hydroxylated monoclinic ZrO2(-111) surface (4.5 bridging OH/nm²), O atom (in C5H7O2; bonded to C, and to 2 Zr of the surface) of reacted acetylacetone (enol) (split into C5H7O2 (on Zr) and H (on O)), adsorbate coverage of 0.75 per nm² by r²SCAN+rVV10 (remark: other products may be lower) -> bond length O-C 1.28 Å, shortest bond length O-Zr (to the surface) 2.24 Å, longest bond length O-Zr (to the surface) 2.71 Å, height above the adsorbate-free surface's top heavy atom 0.1 Å
GaCaGe in P6_3/mmc, cell and coordinates from the r²SCAN meta-GGA by PBEsol + Boltzmann transport with a constant relaxation time (remark: the same calculation in r2SCAN missed its lab check on Hall coefficients for a constant mean free path; the mean Hall coefficient's sign depends on the scattering that is assumed; so anisotropic that a polycrystal's value can lie far from the mean) -> ordinary weak-field Hall coefficient at 295 K (negative if electron-like) (field along a) 0.687 ×10⁻¹⁰ m³/C, ordinary weak-field Hall coefficient at 295 K (negative if electron-like) (field along c) 1.32 ×10⁻¹⁰ m³/C, ordinary weak-field Hall coefficient at 295 K (negative if electron-like) (averaged over directions) 0.897 ×10⁻¹⁰ m³/C
clean m-HfO2(-111), one impact of a neutral 5 eV O atom, incident along the normal, on a line that passes 0.80 Å from O 1.2 Å below the top and 1.59 Å from Hf 1.2 Å below the top, slab at 0 K, at the moment of the greatest force on the projectile by r²SCAN molecular dynamics (remark: the total energy wasn't well conserved; one trajectory, not a mean) -> kinetic energy of the projectile 1.04 eV
zinc-blende BP in F-43m, As on B's site, charge +1, 1 unpaired electron, no free-carrier scattering, 1e20 defects/cm³ by r²SCAN + T-matrix and Boltzmann transport (remark: this method missed its lab check on dopants that give free carriers; leaves out scattering by the defect's spin or reorientation) -> mean phonon-defect scattering rate from the force-constant change alone (1.5 THz) 0.11 ns⁻¹, mean phonon-defect scattering rate from the force-constant change alone (2 THz) 0.37 ns⁻¹, mean phonon-defect scattering rate from the force-constant change alone (3 THz) 2.5 ns⁻¹, mean phonon-defect scattering rate from the force-constant change alone (4 THz) 15 ns⁻¹, mean phonon-defect scattering rate from the force-constant change alone (6 THz) 200 ns⁻¹, mean phonon-defect scattering rate from the force-constant change alone (8 THz) 110 ns⁻¹
the reaction MoN(CO)* → Mo(CO)* + N* on Mo(110) by harmonic transition-state theory on RPBE//rev-vdW-DF2 -> log10 of the forward rate constant in s⁻¹ (200 °C) 5.7, log10 of the forward rate constant in s⁻¹ (300 °C) 6.9, log10 of the forward rate constant in s⁻¹ (400 °C) 7.8, log10 of the backward rate constant in s⁻¹ (300 °C, per site at unit coverages) 10.9
pseudomorphic Al0.5Ga0.5N/GaN(0001), Ga atom (bonded to 4 N at 1.95 to 1.97 Å; 1.0 Å into the Al0.5Ga0.5N from the interface at the N face (000-1) of GaN) in a stack by r²SCAN ΔSCF on HSE06 geometries (remark: atoms' shifts narrowly missed their lab check; one small model of the interface; the alloy is an ordered stand-in; includes this model's interface dipole) -> core-level Ga 2p binding-energy shift (relative to the mean line inside the GaN) 0.06 eV
fluorine–krypton neutral-atom pair in isolation, head-on impact, CM-frame energies, lowest electronic state obtained by scalar-relativistic MP2 (remark: not checked against measurements) -> distance of closest approach (at 1000 eV) 0.4354 Å, distance of closest approach (at 3000 eV) 0.2841 Å
the gas-phase dissociative ionization e⁻ + IrO2Br → IrOBr⁺ + O + 2 e⁻ by PBE0-D3(BJ)//ωB97X-D3(BJ) (remark: not checked against measurements) -> thermochemical threshold energy at 0 K 14.58 eV
Si(100)-(2×1) with 0.5 ML OH and 0.5 ML H (one of each on every dimer, OH all on one side of the row), band of the Mo-Cl stretch of Cl bonded to Mo (mixed with the skeletal bend at Mo bonded to Cl and three O; one mode per cell) at the reacting site after the step O-H* + MoO2Cl2 → O-MoO2Cl* + HCl, 1.2 nm² surface cell by r²SCAN+rVV10 (remark: the product may have lower forms) -> harmonic wavenumber 430 cm-1, harmonic wavenumber with D in place of H 430 cm-1
beta-Si3N4 in P6_3/m, V_Si-V_N complex, charge 0, spin 1/2, on the N site with 3 Si at a mean 1.73 Å, about Cs symmetry, nucleus: Si with 4 N at 1.73 to 1.74 Å, 4.04 Å from the atom with the most spin, mean of 2 alike by r²SCAN on HSE06 geometries -> net spin on the atom (in its Voronoi cell) 0.003 electrons
reaction Ru(PhEt)* + O* → Ru* + cyclo[C(CH2CH3)(O)CHCHCHCHCH]* on Ru(0001), PhEt: ethylbenzene by r²SCAN+rVV10//rev-vdW-DF2 (remark: this method puts whole depositions too far uphill) -> reaction energy (each species adsorbed separately) 1.08 eV
gas-phase DI channel e⁻ + NiHI → 2e⁻ + NiH⁺ + I by CCSD(T)//ωB97X-D3(BJ) (remark: not checked against measurements) -> thermochemical threshold energy at 0 K 10.73 eV
C on O's site with added H near the interface of amorphous SiO2 on amorphous InGaZnO4 (model 2), in the amorphous SiO2, 1.7 Å away from interface 1 by TASK (remark: one site in one model; the same calculation in HSE06 missed its lab check) -> transition level above valence band of amorphous InGaZnO4 (+1/0) 1.85 eV
gaseous FeS2, name: iron disulfide by binary-encounter-Bethe (BEB) theory on Hartree-Fock orbitals with an ωB97M-V threshold (remark: not checked against measurements; its ionization threshold is unsure; Hartree-Fock's electronic state may differ from DFT's; a ground state's spin is unsure; spin-contaminated) -> electron-impact ionization rate coefficient (Maxwellian electrons, kT = 2 eV) 4.3e-16 m³/s, electron-impact ionization rate coefficient (Maxwellian electrons, kT = 3 eV) 3.2e-15 m³/s, electron-impact ionization rate coefficient (Maxwellian electrons, kT = 5 eV) 1.9e-14 m³/s, electron-impact ionization rate coefficient (Maxwellian electrons, kT = 10 eV) 8.5e-14 m³/s
non-crystalline Ga-Zn oxide of metal composition Ga:Zn = 1:1, O atom (bonded to 1 Ga and 3 Zn; 3.09 Å from the defect) at an O vacancy (charge 0; the missing O was bonded to 1 Ga and 3 Zn; nearest metals Zn at 1.5 Å, Ga at 1.7 Å, Zn at 1.8 Å, Zn at 2.5 Å and Ga at 3.3 Å) by HSE06 on r²SCAN geometries (remark: such values missed their lab check; a learned potential made the glass) -> quadrupole coupling C_Q of ¹⁷O -2.53 MHz
amorphous phase of InGaZnO4 (3 K/ps quench), O atom (neighbours Ga at 1.86 Å (which has 3 O), Zn at 1.93 Å (4 O), In at 2.15 Å (5 O); 2.1 Å from the defect) at an O vacancy (charge 0; the missing O was bonded to 3 Ga; nearest metals Ga at 1.7 Å, Ga at 1.9 Å, Ga at 2.4 Å, Ga at 2.8 Å and Zn at 3.3 Å) by HSE06 ΔSCF on r²SCAN geometries (remark: not checked against measurements; a learned potential made the glass) -> core-level O 1s binding-energy shift (relative to its element's mean in the defect-free film) -0.41 eV
the gas-phase dissociation Rh(CO)2(NO)⁻ → Rh(CO)2 + NO⁻ by ωB97M-V//ωB97X-D3(BJ) (remark: not checked against measurements; unsure, as CCSD(T) disagrees) -> dissociation energy at 0 K 3.33 eV
a-HfO2/a-In3GaZn2O8 interface with a nearby oxygen vacancy, at a depth of 5.0 Å in amorphous In3GaZn2O8 from interface 1, with 3 Ga and 1 Zn nearest neighbors by DFT-HSE06 (remark: one site in one model; the defect moves or rebonds away from this site) -> net spin moment (charge state +2) 0.00 μB, shortest distance across the vacancy, Ga-Ga (charge state +2) 3.05 Å
gas-phase dissociation SiH3(nPr) → SiH3 + nPr by CCSD(T)//ωB97X-D3(BJ) (remark: not checked against measurements) -> bond dissociation energy at 0 K 3.60 eV
Hf0.5Zr0.5O2:Gd (Pca2₁, 6.25% cation-site substitution, 1.56% of O sites vacant for charge balance), stress-free, one Hf15Zr15Gd2O63 SQS, most favourable unconstrained ferroelectric reversal path identified in a cell of 32 f.u. by HSE06 on r²SCAN+rVV10 geometries (remark: not checked against measurements) -> switching barrier 39.5 meV per formula unit
the aqueous equilibrium [Cu(C2O4)(H2O)]⁻ ⇌ [Cu(C2O4)(OH)]²⁻ + H⁺, ligand, in any protonation state: oxalate by ωB97M-V/C-PCM//B3LYP-D4 with no outer waters and a literature proton hydration energy (remark: the same calculation in ωB97M-V/SMD missed its lab check) -> pKa at 25 °C 12.2
HfO2:Si (6.25 cat%) in the monoclinic P21/c phase, coherent with the (001) plane of the polar phase at +2% biaxial strain, in its own most stable orientation, one SQS supercell (Hf30Si2O64) by DFT (LDA) (remark: not checked against measurements) -> mean static permittivity (at fixed strain) 17.6, static permittivity normal to the film (at fixed strain, with its long axis in the film's plane and its twofold axis in the film's plane) 19.4, mean optical permittivity 4.88, lowest principal static permittivity (at fixed strain) 15.4, middle principal static permittivity (at fixed strain) 17.7, highest principal static permittivity (at fixed strain) 19.6
bare TiN(100), tricarbonyl(1,3-cyclohexadiene)ruthenium adsorbed on a full inhibitor layer of pyridine (bound by pyridine → C5H4N* + ½ H2; 4.5 per nm²), less one molecule per cell,, 1.78 nm² cell by rev-vdW-DF2//r²SCAN+rVV10 (remark: not checked against measurements) -> molecular adsorption energy (negative if bound) -0.33 eV
Ti-substituted Pca2₁ HfO2, 6.25% of cation sites, coherent with the (111) plane of the polar phase at -1% biaxial strain, in its own most stable orientation, one SQS supercell (Hf30Ti2O64) by DFT-PBEsol (remark: not checked against measurements) -> energy relative to the polar Pca21 film 0.0 meV per formula unit
the product complex of the gas-phase ligand exchange BBr3 + AlH3 → BHBr2 + AlH2Br, singlet by ωB97X-D3(BJ) -> entropy at 298 K and 1 bar relative to the separated reactants -133.4 J/(mol K), B-Al distance (additional bond between the two reactants) 2.44 Å, B-Al Mayer bond order (additional bond between the two reactants) 0.22, B-H distance (additional bond between the two reactants) 1.27 Å, B-H Mayer bond order (additional bond between the two reactants) 0.60, Br-Al distance (additional bond between the two reactants) 2.35 Å
one H2 molecule on free-standing monolayer 1H-MoS2 with O in place of one S of the upper face, in its physisorption well on the upper side by HSE06-D3(BJ) on r²SCAN+rVV10 geometries -> calculated gap between the filled and empty levels at Γ (in a periodic sheet of 81 atoms) 2.12 eV
fragmentation of gaseous GeH2(CF3) into GeH2 and CF3⁻ upon electron capture by CCSD(T)//ωB97X-D3(BJ) (remark: not checked against measurements) -> thermochemical threshold energy at 0 K 0.33 eV
unsupported (11-20) nanosheet of 10 cation layers taken from the wurtzite polymorph of ZnO (P6_3mc), with 1 × (2 N in place of 3 O) per side per cell, in-plane cell area 29 Å² by r²SCAN on r²SCAN+rVV10 geometries (remark: not checked against measurements) -> surface energy (mean of both faces, relative to the crystal and free NH3 and H2O at 0 K) 3.75 J/m², energy relative to the bulk wurtzite (P63mc) phase and free NH3 and H2O at 0 K 680.3 meV per cation, energy change from the bare film (per 3 O replaced by 2 N, taking up NH3 and giving off H2O, negative if favorable) 4.687 eV, magnitude of the difference between its faces' vacuum levels 0.01 eV
bare rutile SnO2(110), etch step CHF3(g) → CF2 (near the surface, with no covalent bond to it) + F (on 1 Sn) + H (on 1 O) (CHF3 breaking its C-F bond), 1.29 nm² cell by RPBE//r²SCAN+rVV10 (remark: not checked against measurements; sensitive to the slab's thickness; the product is barely a minimum) -> reaction energy (from the separated reactants to the product) 0.69 eV
gas-phase reaction HfBr → Hf + Br by ωB97M(2)//PBE0-D3(BJ) (remark: not checked against measurements; spin-orbit coupling is treated only roughly) -> bond dissociation enthalpy at 298 K 401.4 kJ/mol
gaseous MoO3, name: molybdenum trioxide by ωB97X-D3(BJ) -> Mo-O distance (center to ligand) 1.689 Å, O-Mo-O angle 112 degrees
Pt(CH3)2(CO)* → Pt(CH3)2* + CO* reaction on silicon-terminated PtSi(011) (axes b < a < c) by RPBE//rev-vdW-DF2 (remark: this method puts whole depositions too far uphill; a pose with a barely broken bond is lower) -> reaction energy (each species adsorbed separately) -0.12 eV